Within r²SCAN, boron replacing beryllium next to fluorine replacing oxygen in wurtzite beryllium oxide (P63mc) (q = +1, point group Cs) is found to have an average B–O bond length over 3 bonds to the defect B of 1.505 angstrom, an average F–Be bond length over 3 bonds to the defect F of 1.666 angstrom and a total spin magnetic moment of 1 μ_B.